DFT results

adsorbed Sn_3 cluster on the clean (001) surface of C54-type TiSi2, most stable flat-lying geometry; r2SCAN+rVV10 (remark: the thin slab distorts; the surface is metastable, as it has a lower form); closest Sn···Sn contact within the cluster: 2.94 Å; nearest-neighbour distance to surface Si: 2.60 Å; net atomic charge summed over the cluster, Bader method: -0.30 e; net spin magnetization of the cluster by Hirshfeld partitioning: 0.0 Bohr magnetons; cluster adhesion energy referenced to the unrelaxed gas-phase cluster in its supported shape (positive means bound): 7.26 eV
amorphous indium zinc oxide with an atomic In:Zn ratio of 1:3, Zn atom (bonded to 4 O; 3.62 Å from the defect) at an O vacancy with one H 3.4 Å away (charge -1; as H on metal; the missing O was bonded to 3 In and 1 Zn; the metals nearest to the vacant site are In at 1.7 Å, Zn at 2.0 Å, Zn at 2.2 Å, Zn at 2.7 Å and Zn at 3.0 Å); HSE06 on r2SCAN geometries (remark: such values missed their lab check; a learned potential made the glass; it may ionize in a larger cell; metals trap two of the electrons, and in HSE06 such forms are almost never as stable as charge +1); C_Q (e²qQ/h) of ⁶⁷Zn: 13.4 MHz
Hf–O bond cleavage by H3PO4 in the hafnium silicate cluster model HfF3-OSi(OH)3 in aqueous solution, 1 M etchant, 3 more waters treated explicitly, bond from the metal to the incoming group forms first; ωB97M-V/C-PCM//B3LYP-D4 (remark: this method missed its lab check; includes the metal's uptake of water; the metal may hold too few waters; forms with a further bridge, which can be much lower, were left out); first transition-state free energy referenced to the reactants at infinite separation (hafnium–oxygen bond formation, 25 °C): -89.1 kJ/mol; Gibbs energy change at 25 °C from the separated reactants to the first intermediate (bond uncleaved, metal bearing a new group other than water): -92.7 kJ/mol
aqueous cleavage of the Ge-Ge bond of Ge(OGeH3)3-GeH3 (a cluster model of germanium under its native oxide) by F⁻, associative pathway, 3 additional explicit waters, etchant concentration 1 mol/L; ωB97M-V/C-PCM//B3LYP-D4 (remark: this method missed its lab check; no saddle was found, so a constrained structure stands in for it); free energy of the second transition state (Ge–Ge bond breaking) with respect to the isolated reactants at 25 °C: 129.6 kJ/mol
C [Fd-3m], W on C's site, charge -1, spin 1/2, about D2d symmetry, nucleus: C with 4 C at 1.50 to 1.56 Å, 2.6 Å from the atom with the most spin, mean of 8 alike; DD-PBE0 on HSE06 geometries; carbon-13 contact hyperfine coupling: 11.8 MHz; ¹³C anisotropic hyperfine parameter b (A∥ = a + 2b): 1.27 MHz; Voronoi spin population of the atom: 0.010 electrons
beta-Si3N4, Si-site Hg (Hg(Si)), charge 0, spin 1, about Cs symmetry, nucleus: Hg with 4 N at 2.04 to 2.16 Å, part of the defect, 2.16 Å from the atom with the most spin; HSE06 (remark: the isotropic part lacks core polarization); smallest principal ¹⁹⁹Hg hyperfine interaction constant by absolute value: -428 MHz; Hg-199 hyperfine principal value with the intermediate modulus: -549 MHz; principal ¹⁹⁹Hg hyperfine coupling largest in magnitude: -587 MHz
GaAs (F-43m) with Sn on 3.12% of the As sites (6.9×10²⁰ cm⁻³), periodic array of neutral dopants, at the undoped r2SCAN lattice, no spin-orbit coupling; LAK on r2SCAN geometries (remark: not checked against measurements); number of mobile holes per impurity atom: 1
α-quartz SiO2, F–Hf defect pair (F(O)–Hf(Si)), defect charge 0, electron spin 1/2, point symmetry ~C1; DD-PBE0 on HSE06 geometries (remark: this charge is never the stable one); combined contribution of all fluorine atoms to the net spin magnetisation: 0.13 electrons; combined contribution of all hafnium atoms to the net spin magnetisation: 0.15 electrons; combined contribution of all oxygen atoms to the net spin magnetisation: 0.23 electrons; combined contribution of all silicon atoms to the net spin magnetisation: 0.49 electrons
alpha-Al2O3 [R-3c], Sc on Al's site, net spin 0 μB at charge 0 and 1 μB at charge -1; HISS (remark: the carrier changes its orbital on the way; from an extrapolated curve; such barriers missed their lab check, and real ones can be far lower); classical electron capture barrier at charge 0 from the configuration coordinate diagram: 0.00 eV
Mn_3 cluster adsorbed on a freestanding MoS2 monolayer with a top-side S vacancy concentration of 1/16, lowest-energy geometry found, no chemical reaction with the support; rev-vdW-DF2 (remark: the same calculation in r2SCAN+rVV10 missed its lab check; rests on an intact structure that is metastable against reacting with the surface; the flat form isn't level); cluster binding energy per atom with respect to atoms in vacuum (> 0 if bound): 2.50 eV
diamond cubic Si [Fd-3m], S on Si's site next to interstitial O, net spin 1 μB at charge +1 and 0 μB at charge 0, in a metastable form at charge 0; r²SCAN (remark: this method missed its lab check); transition level ε(+/0) measured from the VBM: 0.67 eV; transition level ε(+/0) measured down from the CBM: 0.11 eV
monoclinic HfO2, In–In defect pair (In(Hf)–In(Hf)), charge -1, spin 1/2, about C1 symmetry, nucleus: Hf with 7 O at 2.04 to 2.22 Å, 2.12 Å from the atom with the most spin; HSE06 (remark: this charge is never the stable one); Voronoi spin population of the atom: -0.013 electrons; local s-channel spin population (PAW-sphere projection): -0.001 electrons; N_p↑ − N_p↓ in the atom's PAW sphere: -0.001 electrons; atomic d spin population ρ_d (PAW sphere): -0.014 electrons